crystal; system; functional; remark; log10 of the equilibrium fractional coverage by the intact molecule, ignoring reactions (250 °C)
OH-terminated amorphous SiO₂ (4.1 OH nm⁻²); "Si(NCO)4 adsorbed on a full inhibitor layer of (dimethylamino)trimethylsilane (bound by SiMe3(NMe2) + H* → SiC3H9* + C2H7N; 2.8 per nm²), less one molecule per cell,, 1.45 nm² cell, gas at 10 Pa"; transition-state theory on r²SCAN+rVV10; "not checked against measurements; one patch of a glass that a learned potential made; the slab has a lower form; with estimated vibrations"; -5.8
amorphous Si₃N₄ surface with 4.3 F atoms and 4.3 NH groups per nm²; bis(ethylcyclopentadienyl)ruthenium adsorbed, 1.16 nm² cell, gas at 10 Pa; transition-state theory on HSE06-D3(BJ)//r²SCAN+rVV10; "not checked against measurements; crowded by its periodic images; one patch of a glass that a learned potential made; the slab has a lower form"; -4.6
OH-terminated amorphous HfO₂ (6.7 OH nm⁻²); "tris(methylcyclopentadienyl)yttrium adsorbed on a full inhibitor layer of butanethiol (bound by BuSH + OH* → C4H9S* + H2O; 3.3 per nm²), less one molecule per cell,, 1.19 nm² cell, gas at 10 Pa"; transition-state theory on HSE06-D3(BJ)//r²SCAN+rVV10; "not checked against measurements; one patch of a glass that a learned potential made; with estimated vibrations"; -1.9
bare Co(0001); "bis(ethylcyclopentadienyl)ruthenium adsorbed on a full inhibitor layer of trimethoxy(propyl)silane (bound by Si(nPr)(OMe)3 → SiC6H15O3* + ½ H2; 1.4 per nm²), less one molecule per cell,, 1.47 nm² cell, gas at 10 Pa"; transition-state theory on optB88-vdW//r²SCAN+rVV10; "not checked against measurements; with estimated vibrations"; -2.3
bare copper(111); "bis(hexafluoroacetylacetonato)copper adsorbed on a full inhibitor layer of butanethiol (bound by BuSH → C4H9S* + ½ H2; 6.1 per nm²), less one molecule per cell,, 1.48 nm² cell, gas at 10 Pa"; transition-state theory on rev-vdW-DF2//r²SCAN+rVV10; "not checked against measurements; the adsorbed precursor is ionized, so this holds only at about one per cell; with estimated vibrations"; -5.4
bare (100) face of TiN; "bis(ethylcyclopentadienyl)ruthenium adsorbed on a full inhibitor layer of octylphosphonic acid (bound by OctPO3H2 → PC8H18O3* + ½ H2; 5.0 per nm²), 1.78 nm² cell, gas at 10 Pa"; transition-state theory on r²SCAN+rVV10; "not checked against measurements; its electronic state is in doubt; with estimated vibrations"; -9.2
silicon (100)-(2×1) surface in which every dimer carries one OH group and one hydrogen atom (OH always on the same side of the row); "tricarbonyl(trimethylenemethane)ruthenium adsorbed on a full inhibitor layer of (dimethylamino)trimethylsilane (bound by SiMe3(NMe2) + H* → SiC3H9* + C2H7N; 3.4 per nm²), 1.18 nm² cell, gas at 10 Pa"; transition-state theory on r²SCAN+rVV10; "not checked against measurements; with estimated vibrations"; -10.7
bare Ru(0001); "bis(ethylcyclopentadienyl)ruthenium adsorbed on a full inhibitor layer of acetone (bound by acetone → C3H5O* + ½ H2; 4.4 per nm²), less one molecule per cell,, 1.57 nm² cell, gas at 10 Pa"; transition-state theory on rev-vdW-DF2//r²SCAN+rVV10; "not checked against measurements; with estimated vibrations"; -5.6